Simulation summary

Crystal	System	Functional	Remark	Harmonic Gibbs free energy of adsorption at 10 Pa and 200 °C [eV]	Harmonic Gibbs free energy of adsorption at 10 Pa and 300 °C [eV]	Harmonic Gibbs free energy of adsorption at 10 Pa and 400 °C [eV]
CH$_3$CCH adsorbed on Al/Cu-terminated θ-CuAl$_2$(101)	-	r²SCAN+rVV10//rev-vdW-DF2	the same calculation in rev-vdW-DF2 missed its lab check on binding energies	-0.83	-0.56	-0.30
CHCF_ads on iridium (100)	-	r²SCAN+rVV10//rev-vdW-DF2	the same calculation in rev-vdW-DF2 missed its lab check on binding energies	-3.50	-3.23	-2.96
Al(CH$_3$)Cl$_2$ adsorbed on Al-terminated D023-ZrAl$_3$(110)	-	rev-vdW-DF2	this method missed its lab check on binding energies	-0.63	-0.37	-0.11
CH$_2$CHCHCH$_2$ adspecies on the Al termination of Ni$_2$Al$_3$(10$\bar{1}$1)	-	r²SCAN+rVV10//rev-vdW-DF2	the same calculation in rev-vdW-DF2 missed its lab check on binding energies	-1.42	-1.13	-0.85
Ni(Me-amd)2 adsorbed on Al-terminated NiAl(100)	Me-amd: N,N'-dimethylacetamidinate	RPBE//rev-vdW-DF2	the same calculation in rev-vdW-DF2 missed its lab check on binding energies; some starts fell apart, so it may be short-lived	-1.75	-1.36	-0.97
SiI2 adsorbed on Mo/Si-terminated tetragonal MoSi2(110)	-	r²SCAN+rVV10//rev-vdW-DF2	the same calculation in rev-vdW-DF2 missed its lab check on binding energies; some starts fell apart, so it may be short-lived	-2.13	-1.86	-1.60
Al(C$_2$H$_5$)$_2$F on the Al/Ru-terminated (110) surface of RuAl	-	optB88-vdW//rev-vdW-DF2	the same calculation in rev-vdW-DF2 missed its lab check on binding energies	-0.55	-0.25	0.05
CH$_3$CH$_2$CH$_2$CH$_3$ adsorbate on Al/Cu-terminated η2-CuAl(001) slab (axes b < c < a)	-	r²SCAN+rVV10//rev-vdW-DF2	the same calculation in rev-vdW-DF2 missed its lab check on binding energies	0.69	0.91	1.12
CH$_2$CCHCHCHCCH_ads on rhodium (100)	-	rev-vdW-DF2	this method missed its lab check on binding energies	-4.94	-4.58	-4.22